| formula | symmetry | functional | result | measured |
|---|---|---|---|---|
| Na6W6O19(SeO3)2 | C2 | r2SCAN shifted to the HSE06 gap | refractive index at 589 nm at 11° to the c axis 2.05; n (λ = 589 nm, E at 20° to a) 2.11; refractive index along the b axis at 589 nm 2.12 | - |
| orthorhombic Zr2At3Cl3 | Amm2, No. 38 | r2SCAN shifted to the HSE06 gap + spin-orbit coupling | refractive index n along [100] at λ = 589 nm 0.51; refractive index along the b axis at 589 nm 2.48; refractive index for 589 nm light polarised parallel to the c-axis 2.38 | - |
| InCrO4 | Cmcm | r2SCAN+U shifted to the HSE06 gap | refractive index n along [100] at λ = 589 nm 2.09; refractive index along the b axis at 589 nm 2.16; refractive index for 589 nm light polarised parallel to the c-axis 2.22 | - |
| trigonal potassium manganese osmium oxide KMnOsO6 | P312, No. 149 | r2SCAN shifted to the HSE06 gap | ordinary-ray index of refraction at a wavelength of 589 nm 2.74; refractive index for 589 nm light polarised parallel to the c-axis 2.22 | - |
| rhombohedral Co2Ge3Se3 | R-3, No. 148 | r2SCAN shifted to the HSE06 gap | ordinary-ray index of refraction at a wavelength of 589 nm 5.06; refractive index for 589 nm light polarised parallel to the c-axis 5.09 | - |
| monoclinic Rb2Si2S5 | C2/c, No. 15 | r2SCAN+rVV10 shifted to the HSE06 gap | n (λ = 589 nm, E at 33° to a) 2.03; refractive index along the b axis at 589 nm 2.04; refractive index at 589 nm at 50° to the c axis 2.05 | - |
| monoclinic LaCrSbO6 | Cc, No. 9 | r2SCAN+U shifted to the HSE06 gap | refractive index at 589 nm at 28° to the c axis 2.03; refractive index along the b axis at 589 nm 2.09; n (λ = 589 nm, E at 28° to a) 2.14 | - |
| orthorhombic RbBBr3 | Pnnm, No. 58 | r2SCAN+rVV10 shifted to the HSE06 gap | refractive index n along [100] at λ = 589 nm 1.80; refractive index along the b axis at 589 nm 1.84; refractive index for 589 nm light polarised parallel to the c-axis 1.88 | - |
| monoclinic potassium silver plutonium chloride KAgPuCl5 | C2/c, No. 15 | r2SCAN+rVV10 shifted to the HSE06 gap | refractive index at 589 nm at 33° to the c axis 1.70; n (λ = 589 nm, E at 52° to a) 1.71; refractive index along the b axis at 589 nm 1.72 | - |
| triclinic lithium bismuth oxide Li3BiO3 | P-1, No. 2 | r2SCAN shifted to the HSE06 gap | index of refraction at 51° to the b-axis for a wavelength of 589 nm 2.02; n (λ = 589 nm, E at 30° to a) 2.04; index of refraction at 50° to the b-axis for a wavelength of 589 nm 2.08 | - |
| monoclinic KH2PO4 | P2_1, No. 4 | r2SCAN shifted to the HSE06 gap | n (λ = 589 nm, E at 18° to a) 1.50; refractive index along the b axis at 589 nm 1.52; refractive index at 589 nm at 16° to the c axis 1.53 | KH2PO4 (tetragonal, I-42d): refractive index = 1.5074 (single crystal, at 632.8 nm, in the basal plane) |
| C12H18O2S | C2 | r2SCAN+rVV10 shifted to the HSE06 gap | n (λ = 589 nm, E at 3° to a) 1.62; refractive index along the b axis at 589 nm 1.70; refractive index at 589 nm approximately along c* 1.80 | - |
| Ba4Cr2WMoO12 | R-3m | r2SCAN+U shifted to the HSE06 gap | ordinary-ray index of refraction at a wavelength of 589 nm 2.55; refractive index for 589 nm light polarised parallel to the c-axis 2.95 | - |
| monoclinic barium strontium titanium selenide BaSrTiSe4 | P2_1/m, No. 11 | r2SCAN+rVV10 shifted to the HSE06 gap | refractive index at 589 nm at 19° to the c axis 2.63; n (λ = 589 nm, E at 37° to a) 2.67; refractive index along the b axis at 589 nm 2.70 | - |
| orthorhombic PaTeClO6 | Imma, No. 74 | r2SCAN shifted to the HSE06 gap | refractive index n along [100] at λ = 589 nm 1.84; refractive index along the b axis at 589 nm 1.80; refractive index for 589 nm light polarised parallel to the c-axis 1.92 | - |
| wurtzite ZnPo | - | r2SCAN+rVV10 shifted to the HSE06 gap | ordinary-ray index of refraction at a wavelength of 589 nm 3.42; refractive index for 589 nm light polarised parallel to the c-axis 3.39 | - |
| C16H17NO2 | P-1 | r2SCAN+rVV10 shifted to the HSE06 gap | n (λ = 589 nm, E at 31° to a) 1.56; index of refraction at 42° to the b-axis for a wavelength of 589 nm 1.93; refractive index at 589 nm at 33° to the c axis 2.01 | - |
| triclinic zinc manganese tantalum oxide Zn3Mn2Ta4O16 | P1, No. 1 | r2SCAN+U shifted to the HSE06 gap | index of refraction at 34° to the b-axis for a wavelength of 589 nm 2.08; refractive index at 589 nm at 17° to the c axis 2.20; n (λ = 589 nm, E at 26° to a) 2.24 | - |
| triclinic VSe2F5 | P-1, No. 2 | r2SCAN+U+rVV10 shifted to the HSE06 gap | refractive index n along [100] at λ = 589 nm 0.15; refractive index at 589 nm at 16° to the c axis 1.79; index of refraction at 27° to the b-axis for a wavelength of 589 nm 2.47 | - |
| rhombohedral rubidium cerium protactinium telluride Rb3Ce3PaTe8 | R-3m, No. 166 | r2SCAN+rVV10 shifted to the HSE06 gap | ordinary-ray index of refraction at a wavelength of 589 nm 2.53; refractive index for 589 nm light polarised parallel to the c-axis 2.27 | - |
| monoclinic Na5Ni2(CO3)2(PO4)2 | Pm, No. 6 | r2SCAN+U shifted to the HSE06 gap | index of refraction at 34° to the b-axis for a wavelength of 589 nm 1.44; refractive index at 589 nm at 46° to the c axis 1.75; refractive index at 589 nm at 45° to the c axis 1.75 | - |
| BaSnS2 | Pm | r2SCAN+rVV10 shifted to the HSE06 gap | refractive index at 589 nm at 51° to the c axis 2.79; n (λ = 589 nm, E at 36° to a) 2.91; refractive index along the b axis at 589 nm 3.68 | - |
| monoclinic Ca2Fe(BO3)2 | C2/m, No. 12 | r2SCAN+U shifted to the HSE06 gap | refractive index at 589 nm at 15° to the c axis 1.79; refractive index along the b axis at 589 nm 1.82; n (λ = 589 nm, E at 12° to a) 1.86 | - |
| monoclinic sodium lanthanum bismuth sulfide Na3LaBi2S6 | C2/m, No. 12 | r2SCAN shifted to the HSE06 gap | refractive index along c* at a wavelength of 589 nm 2.69; refractive index n along [100] at λ = 589 nm 2.93; refractive index along the b axis at 589 nm 2.93 | - |